At the r²SCAN+rVV10 level, Co2Al2S5 (space group P-3m1) shows a density of 3.32 g/cm³, an energy above competing phases of 105 meV/atom and a cohesive energy of 4.48 eV/atom. According to r²SCAN+U, CuTiO2 (space group Imma) has a density of 5.09 g/cm³, an energy above competing phases of 76 meV/atom and a states at Fermi level of 0.09 per eV per atom. At the r²SCAN+rVV10 level, Pt4CuSb3 (space group Cmcm) shows a density of 13.10 g/cm³, an energy above competing phases of 16 meV/atom, a cohesive energy of 4.98 eV/atom and a states at Fermi level of 0.46 per eV per atom. At the r²SCAN level, Cr3ZnB (space group Cmcm) shows a density of 6.76 g/cm³, an energy above competing phases of 113 meV/atom, a cohesive energy of 3.72 eV/atom and a states at Fermi level of 0.20 per eV per atom. According to r²SCAN, cobalt monosilicide (space group Pnma) has a density of 6.29 g/cm³, an energy above competing phases of 53 meV/atom and a cohesive energy of 5.12 eV/atom. In the lab, CoSi (P213) shows a density of 6.56 g/cm³ (300 K). At the r²SCAN level, ScRuSn2 (space group Pnnm) shows a density of 7.97 g/cm³, an energy above competing phases of 31 meV/atom, a cohesive energy of 4.67 eV/atom and a states at Fermi level of 0.47 per eV per atom. At the r²SCAN+rVV10 level, Si3O4N2H2 (space group I-42m) shows a density of 1.85 g/cm³, an energy above competing phases of 29 meV/atom and a cohesive energy of 5.66 eV/atom. At the r²SCAN level, Ir2OsO6 (space group P42/mnm) shows a density of 11.65 g/cm³, an energy above competing phases of -8 meV/atom, a cohesive energy of 5.39 eV/atom and a states at Fermi level of 0.32 per eV per atom.